First-principles data

1. Ga₂O₃ in the amorphous state, O atom (bonded to 3 Ga; 2.86 Å from the defect) at interstitial H (charge -1; as H on metal; nearest metals Ga at 1.6 Å, Ga at 2.4 Å, Ga at 2.6 Å, Ga at 2.9 Å and Ga at 2.9 Å): LAK on r2SCAN geometries (remark: such values missed their lab check; a learned potential made the glass; the structure isn't a minimum in HSE06; usually not the lowest form at this charge) C_Q (e²qQ/h) of ¹⁷O 3.04 MHz
2. amorphous SiO₂ film surface with an areal OH density of 4.1/nm², reaction O-H* + Mo(NMe2)4 → O-Mo(NMe2)3* + HNMe2 (Mo(NMe2)4 = tetrakis(dimethylamido)molybdenum) at a full inhibitor layer of acetic acid (bound by AcOH + OH* → C2H3O2* + H2O; 3.4 per nm²), 1.45 nm² slab cell, gas phase at 10 Pa: transition-state theory on rev-vdW-DF2//r2SCAN+rVV10 (remark: not checked against measurements; from a constrained structure, not a true saddle; one patch of a glass that a learned potential made; the slab has a lower form; with estimated vibrations) log10 of the first-order rate constant for reaction of the adsorbed species, in s⁻¹, at 250 °C 3.2
3. excess hydrogen atom in a-Ta₃₆Si₁₄N₅₀, in one cell, at the highest saddle of the easiest endless path, with nearby atoms Si 1.55, Ta 1.79, N 2.06 Å away, without zero-point energy: RPBE on rescaled r2SCAN geometries (remark: not checked against measurements; a cell of the glass isn't fully settled; for H in metallic glasses such barriers are mostly above the measured ones; a learned potential made the glass) E_a,perm (per atom, vs. H₂ gas) 1.14 eV, E_a for diffusion 1.12 eV
4. He + Tl system (two neutral atoms in free space), lowest-energy state found, μ > 0 for Tl(δ+) polarity: scalar-relativistic r2SCAN dipole moment with the atoms 0.1 Å apart 0.06 D, dipole moment with the atoms 0.125 Å apart 0.09 D, dipole moment with the atoms 0.15 Å apart 0.10 D, dipole moment with the atoms 0.2 Å apart 0.08 D, dipole moment with the atoms 0.25 Å apart 0.04 D, dipole moment with the atoms 0.3 Å apart 0.00 D
5. gaseous SnEt, name: ethyltin: binary-encounter-Bethe (BEB) theory on Hartree-Fock orbitals with an ωB97M-V threshold (remark: not checked against measurements) total electron-impact ionization cross section at 50 eV 10.7 Å², total electron-impact ionization cross section at 70 eV 10.6 Å², total electron-impact ionization cross section at 100 eV 9.83 Å², total electron-impact ionization cross section at 200 eV 7.28 Å², total electron-impact ionization cross section at 500 eV 4.06 Å², total electron-impact ionization cross section at 1000 eV 2.41 Å²
6. Si(110), with one H on each top Si atom, reaction PH2(tBu) → PH(tBu)* + H* (opening one of the surface's Si-Si bonds; PH2(tBu) = (tert-butyl)phosphine), 1.25 nm² cell: optB88-vdW//r2SCAN+rVV10 (remark: not checked against measurements) reaction energy with the products still adsorbed, referenced to the separated reactants -0.03 eV
7. rutile titanium(IV) oxide (P4₂/mnm), Br at the O position: HSE06 (remark: this method missed its lab check on levels) no-phonon line energy for hole trapping by the defect in charge state 0 3.23 eV, relaxation energy for hole capture in charge state 0 0.85 eV, mean phonon energy ħω for hole capture at q = 0 81 meV, S (Huang–Rhys, lower bound) for h⁺ capture at q = 0 10.5, classical barrier for nonradiative hole capture in charge state 0 1.66 eV, emission peak energy for radiative hole capture in charge state 0 2.38 eV
8. amorphous In-Ga-Zn-O (In:Ga:Zn = 2:1:2), In atom (bonded to 6 O at 2.14 to 2.37 Å), sample 4, generated by quenching, no defect introduced: LAK on r2SCAN geometries (remark: such values missed their lab check, which had only other elements; a learned potential made the glass) ¹¹⁵In quadrupole coupling C_Q (eQV_zz/h) 153 MHz
9. one Re atom on an ideal, vacancy-free hexagonal bilayer SiO₂ film (free-standing), at the top of the penetration barrier: r2SCAN+rVV10 distortion energy of the sheet 0.27 eV
10. wurtzite AlN(0001) film sandwiched between Ti-terminated TiN(111) electrodes under short-circuit conditions, single-domain film of 10 cation layers, sharp interfaces, rocksalt TiN electrodes strained to the film lattice: LDA on r2SCAN+rVV10 geometries (remark: not checked against measurements; sensitive to spin) internal electric field along the film normal (positive along the polarization) 1.3 MV/cm
11. AlTi₂C MAX phase (P6₃/mmc): LAK (remark: not checked against measurements) ρλ along the a axis at constant λ 12.3 ×10⁻¹⁶ Ω m², ρ₀λ product along c (constant mean free path approximation) 49.1 ×10⁻¹⁶ Ω m², direction-averaged ρ₀λ product (constant mean free path approximation) 16.4 ×10⁻¹⁶ Ω m²
12. pristine MgO(100) surface, reaction Mg* + WCl6(g) → [1 W in Mg's place, with 4 Cl adsorbed]* + MgCl2(g) at a top Mg atom (originally bonded to 5 O), simulation cell with a 1.41 nm² cross-section parallel to the surface: rev-vdW-DF2//r2SCAN+rVV10 (remark: not checked against measurements) energy of reaction for the conversion -1.71 eV
13. perovskite cell of 8 SrTiO₃ units with 1 of its titanium atoms replaced by silicon, unstressed R-3 cell, pseudocubic setting a ≤ b ≤ c, monodomain, constant strain, 0 K: LDA (remark: the same calculation in r2SCAN+rVV10 missed its lab check; functionals disagree over twofold along one direction; omits the quantum motion that keeps real SrTiO3 non-polar) minimum principal static relative permittivity 187, second-largest eigenvalue of the total (electronic + ionic) dielectric tensor 187, static dielectric constant ε_s (largest principal component) 230
14. AgBa (Pnma), structure optimized with r2SCAN, axes chosen so that a > c > b: r2SCAN+SOC G/A (ballistic) across (001) 0.238 ×10¹⁵ S/m², G/A (ballistic) across (100) 0.228 ×10¹⁵ S/m², G/A (ballistic) across (010) 0.273 ×10¹⁵ S/m², G/A (ballistic) across (110) 0.274 ×10¹⁵ S/m², G/A (ballistic) across (101) 0.243 ×10¹⁵ S/m², G/A (ballistic) across (011) 0.269 ×10¹⁵ S/m²
15. the aqueous equilibrium C7H7N2⁺ ⇌ C7H6N2 + H⁺, ligand, in any protonation state: benzimidazole: PBE0-D3(BJ)/SMD//B3LYP-D4 with no outer waters and a literature proton hydration energy (remark: the same calculation in ωB97M-V/SMD missed its lab check; the method's mean absolute error on like measurements is 3.8 log units) acid dissociation exponent at 25 °C 5.4
16. CHC(ads) → C2(ads) + H(ads) on the Mo(110) surface: harmonic transition-state theory on RPBE//rev-vdW-DF2 log10 of the forward rate constant in s⁻¹ at 200 °C 3.3, log10 of the forward rate constant in s⁻¹ at 300 °C 5.0, log10 of the forward rate constant in s⁻¹ at 400 °C 6.3, log10 of the reverse rate coefficient in s⁻¹ per surface site at 300 °C, for unit coverages of the reacting species 3.4
17. first transition state in the aqueous cleavage of the Al-O bond of Al(OH)2(H2O)-OSi(OH)3 (a cluster model of a silicate of Al) by HF, 3 further explicit waters, etchant at 1 mol/L, a path on which the metal first binds the new group; at this point: Al-F forms and H transfer: B3LYP-D4/C-PCM Al–O distance to the leaving group 1.744 Å, imaginary frequency magnitude 88 cm^-1, incipient Al–F bond length 2.625 Å, angle θ between the incipient bond and the bond to the leaving group (LG) 81 degrees
18. Al₂O₃ on InGaZn₄O₇ (both amorphous), O atom (bonded to 3 Al at 1.79 to 1.93 Å; 3.6 Å into the amorphous Al2O3 from the interface) in a stack: PBEsol ΔSCF on HSE06 geometries (remark: atoms' shifts narrowly missed their lab check; one small model of the interface; includes this model's interface dipole) E_B − ⟨E_B⟩ for O 1s (average taken inside the amorphous InGaZn₄O₇) 0.70 eV, initial-state component of the oxygen 1s chemical shift from the mean peak position inside the amorphous InGaZn₄O₇ -0.56 eV, screening contribution to the O 1s binding energy shift relative to the average in the amorphous InGaZn₄O₇ interior 1.26 eV
19. m-ZrO₂(010) with TiN(001) top and bottom electrodes and 5.5 additional O atoms per nm², Zr atom (bonded to 7 O at 2.08 to 2.34 Å; 2.6 Å from the defect's centre; 2.9 Å into the monoclinic ZrO2(010) from the electrode's outer plane) at interstitial H (2.0 Å into the monoclinic ZrO2(010) from the electrode's outer plane) in a stack: r2SCAN ΔSCF (remark: atoms' shifts narrowly missed their lab check; one small model of the interface; a final state screened by an electron from the metal, up to 1 eV under the poorly screened one; the oxide's binding energies are probably too high) Zr 3d binding-energy shift from gaseous ZrF₄ (Fermi-level reference for the solid, vacuum-level reference for the gas) -9.11 eV
20. dissociative (e,2e) ionization of gas-phase TiF₄(OH₂) to H₂O⁺ and neutral TiF₄: r2SCAN-D4//ωB97X-D3(BJ) (remark: not checked against measurements) thermodynamic energy threshold E_thr at 0 K 12.85 eV
21. iridium monosilicide (Pnma), neutral Ir vacancy, with pure iridium as the reservoir for the removed atom: r2SCAN+rVV10 on rescaled r2SCAN geometries (remark: not checked against measurements) defect formation enthalpy ΔH_f 1.92 eV
22. gas-phase electron-impact dissociative ionization Rh(O₂CH) + e⁻ → O₂CH⁺ (rearranged) + Rh + 2e⁻: r2SCAN-D4//ωB97X-D3(BJ) (remark: not checked against measurements; a ground state's spin is unsure; an atom's spin-orbit lowering may be too small) thermodynamic energy threshold E_thr at 0 K 11.30 eV
23. HfI4 adsorbed on bare CoSi2(111), ending in a Si-Co-Si trilayer, coverage 0.91 per nm², intact: r2SCAN+rVV10 (remark: at best metastable, as a reacted form is lower in r2SCAN+rVV10) adsorption-induced deformation energy of the surface 0.48 eV, E_def(adsorbate) 2.64 eV, adsorbate-surface interaction energy relative to the deformed fragments -5.51 eV, nonlocal dispersion contribution to the adsorption energy -0.89 eV, ΔZPE_ads 0.01 eV, highest adsorbate harmonic frequency 213 cm^-1
24. La/Mo co-substituted Pca2₁ HfO₂ (La on 12.5% of cation sites, Mo on 6.25% of cation sites), fully relaxed at zero stress, one Hf₂₆La₄Mo₂O₆₄ special quasirandom structure, uniform switching path that exchanges the polar and spacer layers: r2SCAN+rVV10 V‡ per cation site 35.09 Å^3, calculated band gap (at the transition state) 2.34 eV
25. parallel bilayer of GaS on H-MoTe2 with its upper layer shifted 1/6 of the cell's long diagonal from AbA AbbA stacking, sites lettered from the bottom, anions in capitals, strained to a common lattice, AbA BccB is at 1/3: r2SCAN+rVV10 (remark: not checked against measurements) energy relative to AbA BccB stacking 45.46 meV per unit cell, perpendicular distance between facing atomic planes of neighbouring layers 3.760 Å, change in electrostatic potential from the bottom vacuum to the top vacuum 23.9 mV
26. gaseous S(O)H, name: hydridooxosulfur: binary-encounter-Bethe (BEB) theory on Hartree-Fock orbitals with an ωB97M-V threshold (remark: not checked against measurements) Maxwellian EII rate coefficient at kT_e = 2 eV 8.8e-17 m³/s, Maxwellian EII rate coefficient at kT_e = 3 eV 7.8e-16 m³/s, Maxwellian EII rate coefficient at kT_e = 5 eV 5.4e-15 m³/s, Maxwellian EII rate coefficient at kT_e = 10 eV 3e-14 m³/s
27. gas-phase dissociation MgMeCl → MgMe + Cl: ωB97M-V//ωB97X-D3(BJ) (remark: not checked against measurements) dissociation energy at 0 K 4.97 eV
28. electron-impact ion-pair formation from gas-phase GaF(NH₂) giving Ga(NH₂)⁺ and F⁻: B2GP-PLYP-D3(BJ)//ωB97X-D3(BJ) (remark: not checked against measurements) thermodynamic energy threshold E_thr at 0 K 8.67 eV
29. tetragonal PbTiO₃ with Nb replacing Ti at a head-to-tail 90° (101) domain wall, defect coordinates (0.5, 0.5, 0.5) referred to the nonpolar parent cell, charge q = +1, wall coverage of one defect per 89 Å²: PBEsol on r2SCAN+rVV10 geometries (remark: not checked against measurements; the periodic cell distorts the wall's potential step; uncorrected for its images' field, which can attract the wall) binding energy of the defect to the domain wall, positive for attraction 0.063 eV, magnitude of ΔE between the domains on either side of the wall 0.003 eV
30. RhAl (Pm-3m), randomly placed interstitial C atoms, 6.1 per 100 lattice sites: LDA on PBEsol geometries (remark: a cell changed shape, which a film might not allow) density of states at the Fermi level 0.33 states/(eV atom)
31. gaseous Co(NMe2), name: (dimethylamido)cobalt: B2GP-PLYP-D3(BJ)//ωB97X-D3(BJ) (remark: not checked against measurements; a ground state's spin is unsure) adiabatic ionisation potential (AIP) 6.22 eV, electron affinity (vertical) 0.87 eV, adiabatic electron affinity (AEA) 1.07 eV
32. Ge(SiH₃)(OH)₂–SiH₃ + H2O (aqueous Ge–Si cleavage assisted by NH₃, SiGe cluster model), 3 extra explicit H2O, [etchant] = 1 M, associative pathway: ωB97M-V/SMD//B3LYP-D4 (remark: this method missed its lab check) complexation free energy at 25 °C (reactant complex minus separated reactants) 16.4 kJ/mol, Gibbs free energy of the first intermediate (adduct) relative to the separated reactants at 25 °C 51.8 kJ/mol, relative Gibbs energy ΔG of INT2 (bond cleaved, incoming group bound to the central atom, 25 °C, separated reactants as zero) 104.4 kJ/mol, G(TS3, H transfer) − G(isolated reactants) at 25 °C 111.4 kJ/mol, G(product complex) − G(separated reactants) at 25 °C -11.0 kJ/mol